Computed values

Within r2SCAN+rVV10, ZnHg2S2Se (C2) (remark: doubtful) is found to have a mean electron mass of 0.49 m_e.

Within HSE06, PbSrAsSbO6 (F-43m) is found to have a mean electron mass of 0.26 m_e.

cubic ordered Sn$_{0.5}$Ge$_{2.5}$N$_{4}$ (F$\bar{4}$3m) (in the SnSi$_{5}$N$_{8}$ lattice) was studied in GGA-PBEsol, where its mean electron mass equals 0.41 m_e.

trigonal Ga5 In3 S3 Se5 (P3m1) (under 1 GPa) was studied in rev-vdW-DF2, where its mean electron mass equals 0.10 m_e.